Simulation summary

Calculations on a surface Ru atom (bonded to 9 Ru, and to Si of the adsorbate; level with the adsorbate-free surface's top heavy atom; one of 2 alike) beside intact adsorbed SiH2 on clean Ru(0001) surface (coverage = 0.99/nm2) with r2SCAN ΔSCF on r2SCAN+rVV10 geometries (remark: its lab check passed, but had no case like this; partly dissociated, with a bond stretched by over 18%; at best metastable, as a reacted form is lower) yield a Ru 3d5/2 binding energy (referenced to the Fermi level, calibrated to one measured line) of 279.60 eV, a ΔBE(Ru 3d5/2) vs. the substrate peak of -0.40 eV, a Ru 3d5/2 XPS shift due to initial-state effects, measured from the substrate's own peak of -0.38 eV and a final-state term of ΔEB(Ru 3d5/2) relative to the substrate peak of -0.02 eV.